DFT results

| compound | case | method | remark | ⁴⁷Ti Fermi contact term a<sub>iso</sub> [MHz] | axial component of the ⁴⁷Ti hyperfine tensor, (A∥ − a<sub>iso</sub>)/2 [MHz] |
|---|---|---|---|---|---|
| anatase titanium dioxide | point defect Co<sub>Ti</sub>, charge +1, spin 1, about Cs symmetry, nucleus: Ti with 6 O at 1.93 to 1.97 Å, 3.72 Å from the atom with the most spin | r²SCAN on HSE06 geometries | hardly checked against measurements for such a metal; a lower, rearranged state exists; in a test radical the isotropic part was over 25% off the all-electron value | -1.15 | -0.28 |